compound & space group & case & theory & remark & result \\
\hline
AgCuAlGaSe4 & Pm, no. 6 & - & PBEsol+D3(BJ) & doubtful: the gap is so narrow that the bands may be crossed or inverted & calculated bandgap energy 0.09 eV \\
Co5Cu2Al7 & P4/mmm, no. 123 & Zn on the Al site (ZnAl) (site 1 of 4), 14.3% Zn doping & r2SCAN & - & density of states within about 0.4 eV of the Fermi energy 0.369 states/eV per atom \\